Within a collision-limit estimate on PBE0-D3(BJ) with Lindemann falloff, the gas-phase reaction cyclo[C(C(CH3)2)CHCHC(CH2)CHCH] → cyclo[C(C(CH2)(CH3))CHCHC(CH2)CHCH] + H (remark: not checked against measurements) is found to have a log10 of an upper bound on the rate constant in s⁻¹ (300 °C, in 100 Pa of N2) of -7.7.